Simulation summary

Crystal; Space group; Case; Functional; Remark; Result
aqueous-phase deprotonation step [Mg(C4H4O6)(H2O)5] → [Mg(C4H3O6)(H2O)4]⁻ + H2O + H⁺; -; ligand, in any protonation state: L-tartrate; PBE0-D3(BJ)/SMD//B3LYP-D4 with 12 explicit outer waters; "the same calculation in ωB97M-V/SMD missed its lab check; the method's mean absolute error on like measurements is 2.2 log units"; acidity constant pK_a at 25 °C 8.2
aminated monoclinic HfO2(001), with 3.8 bridging NH2 and 3.8 bridging OH per nm², then modified (NH2 replaced by Cl: 0.9 per nm²); -; recoil ejection of HfCl from the surface, centre-of-mass kick of 17.14 eV on HfCl along the outward normal, anchored by 5 Hf-O bonds, Hf 2.54 Å under the highest atom, 1.06 nm² cell, 0 K, one trajectory, fragment defined as the kicked atoms plus attached ligands, excluding any that came off; r2SCAN molecular dynamics; may be off, as the trajectory didn't conserve energy well; "F_restore on the departing fragment, t = 281.8 fs 0.24 eV/Å; F_restore on the departing fragment, t = 314.8 fs 0.09 eV/Å; F_restore on the departing fragment, t = 347.8 fs 1.70 eV/Å"
InGaZnO4 in a low-density amorphous state at 5.24 g/cm³; -; "O atom (neighbours Ga at 1.84 Å (which has 4 O), Ga at 1.88 Å (3 O), In at 2.07 Å (5 O); 2.97 Å from the defect) at an O vacancy (charge 0; the missing O was bonded to 1 In, 1 Ga and 1 Zn; nearest metals Ga at 1.5 Å, Zn at 1.7 Å, In at 2.3 Å, Zn at 3.0 Å and Zn at 3.2 Å), 1 eV smearing, energy calibration from the experimental ZnO peak position"; r2SCAN with a full core hole; "not checked against measurements; a learned potential made the glass; the structure isn't a minimum in HSE06"; "cross section at the 1st of 3 maxima in the O K-edge NEXAFS spectrum 0.97 Mb; oxygen K-edge photoabsorption cross section at peak 2 of 3 1.05 Mb; photoabsorption cross-section σ at the 3rd of 3 O K-edge peaks 0.44 Mb"
α-cristobalite SiO2(101) with 4.9 single silanols per nm²; -; "reaction Zr-O-H* + TiCl4 → Zr-O-TiCl3* + HCl (next cycle's ligand exchange; following O-H* + ZrCl4 → O-ZrCl3* + HCl and then O-ZrCl3* + H2O → O-ZrCl2(OH)* + HCl and then O-ZrCl2(OH)* + H2O → O-ZrCl(OH)2* + HCl and then O-ZrCl(OH)2* + H2O → O-Zr(OH)3* + HCl; the grafted Zr is bonded to one O and one OH of the surface), 1.63 nm² cell"; transition-state theory on HSE06-D3(BJ)//r2SCAN+rVV10; "r2SCAN+rVV10 missed its lab check on barriers; other bonds change too; the products lie above the transition state"; "log10 of the reaction rate per free site (s⁻¹) from the gas phase at 1 Torr and 400 °C 3.7; log10 k for the surface reaction of the adsorbed reactant (k in s⁻¹, 100 °C) -2.5; log10 k for the surface reaction of the adsorbed reactant (k in s⁻¹, 200 °C) 0.7; log10 k for the surface reaction of the adsorbed reactant (k in s⁻¹, 300 °C) 2.7; log10 k for the surface reaction of the adsorbed reactant (k in s⁻¹, 400 °C) 4.2"
cyclo[CCHCHCHCHCH] adsorbed on Rh(100); -; -; RPBE//rev-vdW-DF2; the same calculation in rev-vdW-DF2 missed its lab check; formation energy referenced to gas-phase CH4 and H2 7.14 eV
wurtzite AlN; P63mc; pair made of Zn on the Al site and Si on the Al site (ZnAl–SiAl), charge +1, spin 1/2, about C1 symmetry, nucleus: Al with 4 N at 1.87 to 1.90 Å, 1.9 Å from the atom with the most spin; r2SCAN on HSE06 geometries; -; "e²qQ/h of ²⁷Al 4.37 MHz; N↑ − N↓ in the atom's Voronoi cell -0.003 electrons"
single Cr adatom at a close-packed step of Ir(100); -; -; DFT-PBEsol; the same calculation in r2SCAN+rVV10 missed its lab check on metal adatoms; E_ads at the step foot (vs. free atom, negative = bound) -5.160 eV
clean GaN(10-10) with adsorbed MoF6; -; molecular adsorption, coverage 1.01 nm⁻²; HSE06-D3//r2SCAN+rVV10; not checked against measurements; adsorption energy (negative if bound) -2.81 eV
the reaction Hf(HCl)Cp2(NH)Cl* → HfCp2(NH)Cl* + HCl* on Hf/N-terminated HfN(100); -; -; harmonic transition-state theory on RPBE//rev-vdW-DF2; "an adsorbate's ring lies on the surface, and has nearly left its metal; the barrier may be far too high, as the path may not begin at the reactant's lowest pose; a reactant or product has no intact minimum"; "log10 of the forward rate coefficient in s⁻¹ at 200 °C 6.1; log10 of the forward rate coefficient in s⁻¹ at 300 °C 7.4; log10 of the forward rate coefficient in s⁻¹ at 400 °C 8.4"
clean Ge(001)-(2×1); -; "reaction SiH2Cl2(g) → SiHCl2* + H* (dissociative adsorption; SiHCl2 goes to the B atom and H to the Ge atom) at the two atoms of one dimer (bare Ge and bare B), surface supercell of 2.56 nm²"; transition-state theory on rev-vdW-DF2//r2SCAN+rVV10; "r2SCAN+rVV10 missed its lab check on barriers; a higher saddle may lie on the way; one fragment hasn't reached its own site; the saddle covers only a later part of the step"; "log10 of the reaction rate per free site in s⁻¹ from the gas at 1 Torr and 300 °C 4.0; log10 of the reaction rate per free site in s⁻¹ from the gas at 1 Torr and 400 °C 3.6; log10 of the reaction rate per free site in s⁻¹ from the gas at 1 Torr and 500 °C 3.4; log10 of the rate constant in s⁻¹ from the start of the path at 300 °C 9.9; log10 of the rate constant in s⁻¹ from the start of the path at 400 °C 10.3; log10 of the rate constant in s⁻¹ from the start of the path at 500 °C 10.7"
bare (111)-oriented palladium surface; -; ordered monolayer of the thiol C12H26S (R-SH → RS* + ½ H2, R = dodecyl), molecules packed at 3.81 per nm², 1 to a cell; r2SCAN+rVV10 on rev-vdW-DF2 geometries; "this kind of calculation missed its lab check; r2SCAN+rVV10's magnetism here may be an artefact; such changes were mostly too negative"; work function shift ΔΦ on coating -1.53 eV
the transition state of the gas-phase protolysis HfFI3 + HF → HfF2I2 + HI; -; singlet path; ωB97X-D3(BJ); -; "modulus of the imaginary frequency ω‡ 682 cm⁻¹; overall charge on the first reactant's atoms by Hirshfeld (stockholder) partitioning 0.07 e"
bare tetragonal SrTiO3(001), SrO-ended; -; ordered monolayer of the sulfonic acid C6H6O3S (R-SO3H → RSO3* + H*, R = phenyl, H* on a surface anion); r2SCAN+rVV10 on rev-vdW-DF2 geometries; "not checked against measurements; a small difference, which magnifies errors; at one density or more, includes a rearrangement of the surface"; incremental reaction energy per added molecule (3.30 → 4.95 nm⁻², negative if exothermic) -2.2 eV
gaseous Nb((CH3)3CN)(N(CH3)2)2(C2H5); -; -; ωB97X-D3(BJ); -; electric dipole magnitude 1.63 D
amorphous Al2O3 film on amorphous InGaZnO4; -; "Ga atom (bonded to 3 O at 1.80 to 1.94 Å and 1 N at 1.85 Å; bonded to the added N; 0.7 Å into the amorphous InGaZnO4 from the interface) at an O vacancy with 2 N in place of 2 O beside it (charge +2; 0.8 Å into the amorphous InGaZnO4 from the interface) in a stack"; r2SCAN ΔSCF on HSE06 geometries; "atoms' shifts narrowly missed their lab check; one small model of the interface; includes a wider rearrangement of the stack"; ΔBE(Ga 2p) vs. the interior mean of defect-free amorphous InGaZnO4 -0.02 eV
beta-Ga2O3; -; pair made of Li on the Ga site and Fe on the Ga site (LiGa–FeGa), global-minimum configuration found for each charge state; DFT-HSE06; "the supercell may bias an open shell's anisotropy; not checked against measurements"; "lowest eigenvalue of the elastic dipole tensor in charge state -1, with the Fermi level at the VBM (positive for lattice expansion) -2.8 eV; middle principal elastic dipole moment at charge -1, Fermi level at VBM (sign convention: positive expands the crystal) 0.8 eV; highest elastic dipole principal value for the defect with charge -1, Fermi level at the top of the valence band (expansion positive) 2.4 eV"